A Se_Sn center in ilmenite SnZnO3 (1 in 8) was studied in DFT-LDA (remark: doubtful: it includes the strain energy of another functional's geometry), where its ΔE_sub equals 3.90 eV.